First-principles data

ordered CsCl0.2I0.8 (space group Immm, #71) | HSE06 hybrid DFT | volume 56.4 Å³/atom
ordered CuZn2Ge0.5Si0.5 (space group P-6m2, #187), at the lattice parameters of Rh2Zn4GeSi | DFT-LDA | theoretical band gap 0.00 eV
PtMgSrGe2 (space group I-4m2, #119), +2.25% biaxial strain parallel to (001) | HSE06 hybrid DFT | lowest optical phonon at the zone centre (negative if imaginary) 61.81 cm⁻¹
TeS2 (space group P-3m1), -1.5% biaxial strain in the (0001) plane | rev-vdW-DF2 | volume 24.0 Å³/atom
Sc3AlO (space group Pm-3m) | GGA-PBEsol | formation energy -1.54 eV/atom
Rh3AuAl4 (space group P4/mmm) | PET-OMat-S (machine-learned potential) | volume 14.3 Å³/atom
Hf2N2S (space group P6_3/mmc, #194) | r2SCAN meta-GGA | volume 14.1 Å³/atom
Zn5CdSe3Te3 (space group P3m1, #156) | HISS+SOC | theoretical smallest direct gap 0.987 eV
cobalt diboride (CoB2) (space group Pmmn, #59) | r2SCAN meta-GGA | volume 7.7 Å³/atom
SrO (space group P42/mnm) | HSE06 hybrid DFT | theoretical band gap 3.63 eV; vs experiment: SrO (NaCl type, Fm-3m): band gap = 6.0 eV (approximate)
Mg4TeSe3 (space group Pm-3m) | r2SCAN meta-GGA | density 4.364 g/cm³ | mean distance to the nearest neighbour 2.800 Å | lattice constant a 5.601 Å | mean distance from Se to its 6 nearest neighbours 2.800 Å | mean distance from Te to its 6 nearest neighbours 2.800 Å
CsSeO4 (space group P-1, #2) | GGA-PBEsol | volume 20.3 Å³/atom